crystal & space group & theory & binding energy of the lowest direct exciton [eV] & energy of the lowest bright exciton [eV] & refractive index at 589 nm with excitons \\
\hline
TaNO & C2/m & HSE06+BSE & 0.304 & 3.339 & 2.761 \\